{"formula": "trigonal SrMg₂H₆", "sg": "No. 162", "case": "(10-11)-oriented surface, film thickness 10.0 Å", "xc": "DFT (r2SCAN)", "surface energy [J/m²]": 0.5}
{"formula": "cubic ScIrRh₆", "sg": "No. 225", "case": "neutral Sc vacancy (V(Sc)), 32-atom supercell, elemental reference states", "xc": "hybrid DFT (HSE06)", "remark": "doubtful: it includes the strain energy of another functional's geometry", "defect formation energy [eV]": 4.7}